DFT results

- LaScTaNbO8 [C2, no. 5]: PBE+rVV10L (remark: doubtful: it includes the strain energy of another functional's geometry) energy relative to the composition-weighted average of LaScNb2O8 and LaScTa2O8 in their C2 forms -0.132 meV per atom